r²SCAN+U gives the (01-18) surface of NiCO3 in R-3c (ending in O over NiCO) a vertical relaxation of surface oxygen (negative towards the centre of the slab) of -0.10 Å.
r2SCAN meta-GGA predicts that a MgCu2-type Al2Er(100) slab (terminated by half a plane of Er, with 2 Al beneath) has a vertical relaxation of surface erbium (negative towards the centre of the slab) of -0.10 Å.